DFT results

At the r2SCAN level, La2NiIr3 (R-3m, #166) shows a reflectance (450 nm) of 51 %, a reflectance (550 nm) of 54 %, a reflectance (633 nm) of 63 % and a reflectance (650 nm) of 64 %.

According to r2SCAN, LaRuP (P2_13, #198) has a reflectance (450 nm) of 51 %, a reflectance (550 nm) of 56 %, a reflectance (633 nm) of 58 % and a reflectance (650 nm) of 59 %.

At the r2SCAN level, Zr3TaC4 (Cmmm, #65) shows a reflectance (450 nm) of 40 %, a reflectance (550 nm) of 40 %, a reflectance (633 nm) of 37 % and a reflectance (650 nm) of 36 %.

According to r2SCAN, Sr2Zn2In3 (Cmcm, #63) has a reflectance (450 nm) of 62 %, a reflectance (550 nm) of 61 %, a reflectance (633 nm) of 58 % and a reflectance (650 nm) of 58 %.